According to r2SCAN+rVV10, the (40-3) surface of Nb2PdTe6 (C2/m) has a work function of 4.95 eV.
According to r2SCAN, the (110) surface of Co2ZrAl (Fm-3m) has a work function of 4.12 eV.
According to r2SCAN, the (102) surface plane of AgCu2SbSe4 (I-42m, #121) has a work function of 5.43 eV.
According to r2SCAN, the (001) surface plane of ZrGe2 (zirconium digermanide) (Cmcm, #63) has a work function of 4.25 eV.
At the r2SCAN level, the (061) surface plane of Ca3Au2Bi2 (Cmmm, #65) shows a work function of 3.54 eV.
According to PBEsol, the (114) surface plane of CaPd2Ag (I4/mmm, #139) has a work function of 3.63 eV.
At the r2SCAN level, the (102) surface plane of Ca5Ge3 (I4/mcm, #140) shows a work function of 3.02 eV.
At the LDA level, the (33-1) surface plane of HfZr2O (C2/c, #15) shows a work function of 3.36 eV.
At the r2SCAN level, the (100) surface plane of cubic perovskite SrTaO3 shows a work function of 2.47 eV.
According to r2SCAN, the (010) surface plane of RuIr5 (Cmmm, #65) has a work function of 5.53 eV.
At the r2SCAN level, the (41-50) surface of Y3Pd4 (R-3) shows a work function of 3.36 eV.
At the r2SCAN+rVV10 level, the (10-1) surface plane of Ni2TiTe3 (P2_1/m, #11) shows a work function of 4.86 eV.